Calculated properties

Task: estimate the HSE06 hybrid DFT result for Ta5Pt [C2/m].
Answer: DOS within ~0.2 eV of EF 0.494 states/eV per atom, GH 87.26 GPa, Hill-averaged Young's modulus 232.3 GPa, Poisson's ratio (Hill) 0.331, speed of sound (longitudinal, polycrystalline) 4.449 km/s and shear sound speed (polycrystalline) 2.237 km/s

Q: What does GGA-PBEsol give for Zr4InB2S [P-6m2]?
A: The K0 is 122 GPa.